Within DFT (r2SCAN), amorphous Si46Li25Al21B8 oxide (remark: a learned potential made the glass) is found to have a total dielectric constant (electronic + ionic) of 5.600.